r2SCAN run on CaCrPa₂O₈ (space group #65) finished: mean atomic volume = 13.7 Å³/atom
r2SCAN+rVV10 run on K8PuO6 (space group R-3) finished: saturation magnetisation μ_0M_s = 0.064 T
r2SCAN+rVV10 run on NaBa₂CeS₄ (space group #10) finished: CBM effective mass = 0.57 m0
r2SCAN run on Sc2Pd8As (space group P4/mmm) finished: incompressibility = 161 GPa